Calculated properties

We ran r²SCAN with a full core hole on an O atom (of a hydroxyl; neighbours Ga at 1.88 Å (which has 4 O), Zn at 2.06 Å (5 O); H at 0.992 Å; 0.99 Å from the defect) at interstitial H (charge +1; as a hydroxyl; nearest metals Zn at 2.3 Å, Ga at 2.4 Å, Zn at 2.8 Å, In at 3.0 Å and Ga at 3.1 Å) in amorphous form of InGaZnO4 (broadening = 1 eV, energy calibrated to expt. ZnO peak) (remark: such values missed their lab check; a learned potential made the glass; the structure isn't a minimum in HSE06; includes a lasting rearrangement of the glass) and found that its onset of the O K-edge absorption (where the cross-section reaches 0.25 Mb) is 533.76 eV, its centroid of the O K-edge absorption (over 528 to 548 eV) is 539.32 eV, its peak energy of the O K-edge absorption (1st of 3 peaks) is 535.2 eV, its peak energy of the O K-edge absorption (2nd of 3 peaks) is 537.5 eV and its peak energy of the O K-edge absorption (3rd of 3 peaks) is 539.3 eV.